Calculated properties

Crystal, System, Theory, Remark, Result
3-atom Ir cluster on TiN(111) capped by 1 ML NH occupying the N sites of the following layer, "lowest-energy structure found, unreacted with the surface", PBEsol, the same calculation in r2SCAN+rVV10 missed its lab check; rests on an intact structure that is metastable against reacting with the surface; an idealized termination, "−E_form per atom of the adsorbed cluster, relative to isolated adatoms (positive = stable) 0.37 eV; dissociation energy for loss of one atom as an isolated adatom 1.13 eV; formation energy per atom with respect to bulk metal 3.58 eV; binding energy per atom relative to free atoms (positive = bound) 4.80 eV"
"a 3-atom Ti cluster on Ru(0001), with a full layer of H in fcc hollows", "lowest form found, including any reaction with the surface", PBEsol, "the same calculation in r2SCAN+rVV10 missed its lab check; it reacts with the surface, and a lower structure may well be missing", "−E_form per atom of the adsorbed cluster, relative to isolated adatoms (positive = stable) 0.39 eV; formation energy per atom with respect to bulk metal -0.31 eV; binding energy per atom relative to free atoms (positive = bound) 6.13 eV"
a 3-atom Ni cluster on Co(0001), "lowest form found, unreacted with the surface", r2SCAN+rVV10, this method missed its lab check, "−E_form per atom of the adsorbed cluster, relative to isolated adatoms (positive = stable) 0.42 eV; dissociation energy for loss of one atom as an isolated adatom 0.88 eV; formation energy per atom with respect to bulk metal 0.65 eV; binding energy per atom relative to free atoms (positive = bound) 4.20 eV"
Ru_6 on clean monoclinic HfO2(-111), "lowest-energy structure found, unreacted with the surface", r2SCAN+rVV10, this method missed its lab check; rests on an intact structure that is metastable against reacting with the surface; the program warned about an electronic state, "−E_form per atom of the adsorbed cluster, relative to isolated adatoms (positive = stable) 1.84 eV; dissociation energy for loss of one atom as an isolated adatom 2.34 eV"
a 5-atom Cu cluster on monolayer WSe2, "lowest form found, unreacted with the surface", r2SCAN+rVV10, this method missed its lab check, "−E_form per atom of the adsorbed cluster, relative to isolated adatoms (positive = stable) 1.06 eV; dissociation energy for loss of one atom as an isolated adatom 1.62 eV; formation energy per atom with respect to bulk metal 1.76 eV; binding energy per atom relative to free atoms (positive = bound) 2.38 eV; fragmentation energy, N → 3 + 2 atoms, both fragments adsorbed 2.05 eV"
"2-atom Cu cluster on bare Si0.5Ge0.5(100), with buckled dimers (p(2×2))", "lowest-energy structure found, unreacted with the surface", r2SCAN+rVV10, this method missed its lab check, "−E_form per atom of the adsorbed cluster, relative to isolated adatoms (positive = stable) 0.27 eV; dissociation energy for loss of one atom as an isolated adatom 0.53 eV; formation energy per atom with respect to bulk metal 0.79 eV; binding energy per atom relative to free atoms (positive = bound) 3.34 eV"
Au_4 on ML 1T-HfS2, "lowest-energy structure found, unreacted with the surface", HSE06+D3(BJ)//r2SCAN+rVV10, the same calculation in r2SCAN+rVV10 missed its lab check; rests on an intact structure that is metastable against reacting with the surface; the program warned about an electronic state, "−E_form per atom of the adsorbed cluster, relative to isolated adatoms (positive = stable) 1.07 eV"
"a 5-atom Ta cluster on a free monolayer of MoS2, with one top S in 16 missing", "lowest form found, unreacted with the surface", rev-vdW-DF2, the same calculation in r2SCAN+rVV10 missed its lab check; each separated part has a vacancy of its own; rests on an intact structure that is metastable against reacting with the surface, "−E_form per atom of the adsorbed cluster, relative to isolated adatoms (positive = stable) -0.15 eV; dissociation energy for loss of one atom as an isolated adatom 0.00 eV; fragmentation energy, N → 3 + 2 atoms, both fragments adsorbed 1.09 eV"
"3-atom Pd cluster on hydroxylated α-Al2O3(0001), with 15.3 bridging OH per nm²", "lowest-energy structure found, unreacted with the surface", rev-vdW-DF2, the same calculation in r2SCAN+rVV10 missed its lab check, "−E_form per atom of the adsorbed cluster, relative to isolated adatoms (positive = stable) 0.59 eV; dissociation energy for loss of one atom as an isolated adatom 1.62 eV; formation energy per atom with respect to bulk metal 2.22 eV; binding energy per atom relative to free atoms (positive = bound) 1.81 eV"
6-atom Pt cluster on the Cu(111) surface, "lowest-energy structure found, unreacted with the surface", r2SCAN+rVV10, "this method missed its lab check; a larger cell may hold a lower, longer shape", "−E_form per atom of the adsorbed cluster, relative to isolated adatoms (positive = stable) 0.74 eV; dissociation energy for loss of one atom as an isolated adatom 1.35 eV; formation energy per atom with respect to bulk metal 0.64 eV; binding energy per atom relative to free atoms (positive = bound) 5.47 eV; fragmentation energy, N → 4 + 2 atoms, both fragments adsorbed 1.94 eV; fragmentation energy, N → 3 + 3 atoms, both fragments adsorbed 1.63 eV"
cluster of 5 Mo atoms on bare CoSi2(111) ending in Si-Co-Si, "lowest-energy structure found, unreacted with the surface", RPBE, "the same calculation in r2SCAN+rVV10 missed its lab check; a larger cell may hold a lower, longer shape; rests on an intact structure that is metastable against reacting with the surface; a cluster reacted with the surface in this method; the flat form isn't level", "−E_form per atom of the adsorbed cluster, relative to isolated adatoms (positive = stable) -0.71 eV; dissociation energy for loss of one atom as an isolated adatom -1.01 eV; formation energy per atom with respect to bulk metal 0.87 eV; binding energy per atom relative to free atoms (positive = bound) 4.78 eV"
Sb 2-mer on monolayer hexagonal BN, "lowest-energy structure found, unreacted with the surface", rev-vdW-DF2, the same calculation in r2SCAN+rVV10 missed its lab check, "−E_form per atom of the adsorbed cluster, relative to isolated adatoms (positive = stable) 1.64 eV; dissociation energy for loss of one atom as an isolated adatom 3.28 eV; binding energy per atom relative to free atoms (positive = bound) 1.81 eV"
3-atom copper nucleus on the clean distorted cubic TaN(100) surface, "lowest-energy structure found, unreacted with the surface", r2SCAN+rVV10, "this method missed its lab check; the slab's magnetism may be an artefact; a soft, vacancy-free slab, unlike the real crystal", "−E_form per atom of the adsorbed cluster, relative to isolated adatoms (positive = stable) 0.63 eV; dissociation energy for loss of one atom as an isolated adatom 0.91 eV; formation energy per atom with respect to bulk metal 1.11 eV; binding energy per atom relative to free atoms (positive = bound) 3.02 eV"
a 3-atom Pd cluster on Ta(110), "lowest form found, unreacted with the surface", PBEsol, the same calculation in r2SCAN+rVV10 missed its lab check, "−E_form per atom of the adsorbed cluster, relative to isolated adatoms (positive = stable) 0.05 eV; dissociation energy for loss of one atom as an isolated adatom 0.11 eV; formation energy per atom with respect to bulk metal -0.98 eV; binding energy per atom relative to free atoms (positive = bound) 5.42 eV"
"Ru_2 cluster on Si(100)-(2×1) with H on both dimer atoms, one apiece", "best structure found, including reacted configurations", r2SCAN+rVV10, "this method missed its lab check; an atom lies within the surface; it reacts with the surface, and a lower structure may well be missing", "−E_form per atom of the adsorbed cluster, relative to isolated adatoms (positive = stable) 0.34 eV; formation energy per atom with respect to bulk metal 1.80 eV; binding energy per atom relative to free atoms (positive = bound) 4.87 eV"
3-atom Ru cluster on the Mo(110) surface, "lowest-energy structure found, unreacted with the surface", RPBE, the same calculation in r2SCAN+rVV10 missed its lab check, "−E_form per atom of the adsorbed cluster, relative to isolated adatoms (positive = stable) 0.02 eV; dissociation energy for loss of one atom as an isolated adatom 0.14 eV; formation energy per atom with respect to bulk metal 0.19 eV; binding energy per atom relative to free atoms (positive = bound) 5.79 eV"
2-atom Ru nanocluster on the clean (10-10) face of wurtzite-type ZnO, "lowest-energy structure found, unreacted with the surface", rev-vdW-DF2, the same calculation in r2SCAN+rVV10 missed its lab check; rests on an intact structure that is metastable against reacting with the surface, "−E_form per atom of the adsorbed cluster, relative to isolated adatoms (positive = stable) 1.48 eV; dissociation energy for loss of one atom as an isolated adatom 2.97 eV; formation energy per atom with respect to bulk metal 3.30 eV; binding energy per atom relative to free atoms (positive = bound) 3.86 eV"
Ta5 cluster adsorbed on graphene, "lowest-energy structure found, unreacted with the surface", PBEsol, the same calculation in r2SCAN+rVV10 missed its lab check, "−E_form per atom of the adsorbed cluster, relative to isolated adatoms (positive = stable) 3.66 eV; dissociation energy for loss of one atom as an isolated adatom 5.15 eV; formation energy per atom with respect to bulk metal 3.08 eV; binding energy per atom relative to free atoms (positive = bound) 5.85 eV; fragmentation energy, N → 3 + 2 atoms, both fragments adsorbed 5.97 eV"
5-atom platinum nucleus on the clean MgO(100) surface, "lowest-energy structure found, unreacted with the surface", PBEsol, the same calculation in r2SCAN+rVV10 missed its lab check, "−E_form per atom of the adsorbed cluster, relative to isolated adatoms (positive = stable) 1.51 eV; dissociation energy for loss of one atom as an isolated adatom 2.36 eV; formation energy per atom with respect to bulk metal 2.02 eV; fragmentation energy, N → 3 + 2 atoms, both fragments adsorbed 3.50 eV"
"iridium cluster (3 atoms) on SiO2 (α-cristobalite, (101) surface, 4.9 Si-CH3 per nm²)", "lowest-energy structure found, unreacted with the surface", rev-vdW-DF2, the same calculation in r2SCAN+rVV10 missed its lab check; rests on an intact structure that is metastable against reacting with the surface, "−E_form per atom of the adsorbed cluster, relative to isolated adatoms (positive = stable) 3.12 eV; dissociation energy for loss of one atom as an isolated adatom 4.50 eV; formation energy per atom with respect to bulk metal 4.13 eV; binding energy per atom relative to free atoms (positive = bound) 3.58 eV"
cluster of 4 Ni atoms on the clean β-Si3N4(0001) surface, "lowest-energy structure found, unreacted with the surface", PBEsol, "the same calculation in r2SCAN+rVV10 missed its lab check; the surface is metastable, as it has a lower form", "−E_form per atom of the adsorbed cluster, relative to isolated adatoms (positive = stable) -0.05 eV; dissociation energy for loss of one atom as an isolated adatom 0.06 eV; formation energy per atom with respect to bulk metal 0.39 eV; binding energy per atom relative to free atoms (positive = bound) 5.07 eV; fragmentation energy, N → 2 + 2 atoms, both fragments adsorbed -0.02 eV"
4-atom molybdenum nucleus on the clean GaN(10-10) surface, "lowest-energy structure found, unreacted with the surface", rev-vdW-DF2, the same calculation in r2SCAN+rVV10 missed its lab check; rests on an intact structure that is metastable against reacting with the surface, "−E_form per atom of the adsorbed cluster, relative to isolated adatoms (positive = stable) 1.33 eV; dissociation energy for loss of one atom as an isolated adatom 1.93 eV; formation energy per atom with respect to bulk metal 2.09 eV; binding energy per atom relative to free atoms (positive = bound) 4.66 eV; fragmentation energy, N → 2 + 2 atoms, both fragments adsorbed 0.84 eV"
5-atom tungsten nucleus on the clean AlN(10-10) surface, "lowest-energy structure found, unreacted with the surface", rev-vdW-DF2, "the same calculation in r2SCAN+rVV10 missed its lab check; a larger cell may hold a lower, longer shape", "−E_form per atom of the adsorbed cluster, relative to isolated adatoms (positive = stable) 2.45 eV; dissociation energy for loss of one atom as an isolated adatom 3.61 eV; formation energy per atom with respect to bulk metal 2.53 eV; binding energy per atom relative to free atoms (positive = bound) 6.20 eV; fragmentation energy, N → 3 + 2 atoms, both fragments adsorbed 2.89 eV"
a 3-atom Pt cluster on Ag(111), "lowest form found, unreacted with the surface", RPBE, the same calculation in r2SCAN+rVV10 missed its lab check, "−E_form per atom of the adsorbed cluster, relative to isolated adatoms (positive = stable) 0.48 eV; dissociation energy for loss of one atom as an isolated adatom 0.90 eV; formation energy per atom with respect to bulk metal 1.16 eV; binding energy per atom relative to free atoms (positive = bound) 3.67 eV"
a 4-atom Al cluster on Ir(111), "lowest form found, unreacted with the surface", RPBE, the same calculation in r2SCAN+rVV10 missed its lab check, "−E_form per atom of the adsorbed cluster, relative to isolated adatoms (positive = stable) 0.16 eV; dissociation energy for loss of one atom as an isolated adatom 0.12 eV; formation energy per atom with respect to bulk metal -0.94 eV; binding energy per atom relative to free atoms (positive = bound) 4.10 eV; fragmentation energy, N → 2 + 2 atoms, both fragments adsorbed 0.48 eV"
"a 2-atom Ti cluster on bare tetragonal W2N(001), of the β-Mo2N type", "lowest form found, unreacted with the surface", RPBE, "the same calculation in r2SCAN+rVV10 missed its lab check; rests on an intact structure that is metastable against reacting with the surface; the surface is metastable, as it has a lower form", "−E_form per atom of the adsorbed cluster, relative to isolated adatoms (positive = stable) 0.11 eV; dissociation energy for loss of one atom as an isolated adatom 0.21 eV; formation energy per atom with respect to bulk metal 0.34 eV; binding energy per atom relative to free atoms (positive = bound) 4.47 eV"
cluster of 4 Ru atoms on the clean β-Mo2N(001) surface, "lowest-energy structure found, unreacted with the surface", RPBE, the same calculation in r2SCAN+rVV10 missed its lab check; rests on an intact structure that is metastable against reacting with the surface, "−E_form per atom of the adsorbed cluster, relative to isolated adatoms (positive = stable) 0.19 eV; dissociation energy for loss of one atom as an isolated adatom 0.57 eV; formation energy per atom with respect to bulk metal 1.28 eV; binding energy per atom relative to free atoms (positive = bound) 4.70 eV; fragmentation energy, N → 2 + 2 atoms, both fragments adsorbed 1.29 eV"
a 6-atom Cu cluster on W(110), "lowest form found, unreacted with the surface", r2SCAN+rVV10, this method missed its lab check, "−E_form per atom of the adsorbed cluster, relative to isolated adatoms (positive = stable) 0.27 eV; dissociation energy for loss of one atom as an isolated adatom 0.42 eV; formation energy per atom with respect to bulk metal -0.06 eV; binding energy per atom relative to free atoms (positive = bound) 4.19 eV; fragmentation energy, N → 4 + 2 atoms, both fragments adsorbed 0.50 eV; fragmentation energy, N → 3 + 3 atoms, both fragments adsorbed 0.62 eV"
6-atom Mo cluster on bare C54-TiSi2(001), "lowest-energy structure found, unreacted with the surface", RPBE, "the same calculation in r2SCAN+rVV10 missed its lab check; rests on an intact structure that is metastable against reacting with the surface; the thin slab distorts; the surface is metastable, as it has a lower form", "−E_form per atom of the adsorbed cluster, relative to isolated adatoms (positive = stable) 0.76 eV; dissociation energy for loss of one atom as an isolated adatom 0.62 eV; formation energy per atom with respect to bulk metal 1.08 eV; binding energy per atom relative to free atoms (positive = bound) 4.57 eV; fragmentation energy, N → 4 + 2 atoms, both fragments adsorbed 0.72 eV; fragmentation energy, N → 3 + 3 atoms, both fragments adsorbed 1.38 eV"
6-atom copper nucleus on the clean NiAl(110) surface, "lowest-energy structure found, unreacted with the surface", RPBE, the same calculation in r2SCAN+rVV10 missed its lab check, "−E_form per atom of the adsorbed cluster, relative to isolated adatoms (positive = stable) 0.18 eV; dissociation energy for loss of one atom as an isolated adatom 0.28 eV; formation energy per atom with respect to bulk metal 0.28 eV; binding energy per atom relative to free atoms (positive = bound) 2.76 eV; fragmentation energy, N → 4 + 2 atoms, both fragments adsorbed 0.51 eV; fragmentation energy, N → 3 + 3 atoms, both fragments adsorbed 0.53 eV"
"a 2-atom Ru cluster on Ge(100)-(2×1), with one H on each dimer atom", "lowest form found, including any reaction with the surface", PBEsol, "the same calculation in r2SCAN+rVV10 missed its lab check; may include a change of the surface itself; it reacts with the surface, and a lower structure may well be missing", "−E_form per atom of the adsorbed cluster, relative to isolated adatoms (positive = stable) 0.17 eV; formation energy per atom with respect to bulk metal 1.97 eV; binding energy per atom relative to free atoms (positive = bound) 5.80 eV"
5-atom aluminum nucleus on the clean ZrN(100) surface, "lowest-energy structure found, unreacted with the surface", PBEsol, the same calculation in r2SCAN+rVV10 missed its lab check, "−E_form per atom of the adsorbed cluster, relative to isolated adatoms (positive = stable) 0.33 eV; dissociation energy for loss of one atom as an isolated adatom 0.12 eV; formation energy per atom with respect to bulk metal 0.11 eV; binding energy per atom relative to free atoms (positive = bound) 3.70 eV; fragmentation energy, N → 3 + 2 atoms, both fragments adsorbed 0.27 eV"